* tetragonal Heusler MnRh$_{2}$Sb: r2SCAN (remark: has imaginary modes; without LO-TO splitting) top optical phonon 213 cm-1
* Sr2CrZrO6 (I4/m): r2SCAN+U (remark: without LO-TO splitting) top optical phonon 814 cm-1